First-principles data

At the HSE06 level, Al3Cu2Pt [#65] shows a calculated band gap of 0.00 eV.